EV93 gives a free-standing 2D crystal of SnGeS$_2$Se$_2$ in P2$_1$/m (4L) (remark: doubtful) an electron effective mass of 0.36 m_0. r2SCAN predicts that a film, in (101) orientation, of TiAg (approximately 14 Å thick, with Au on the outermost Ag sites) has a WF of 4.40 eV.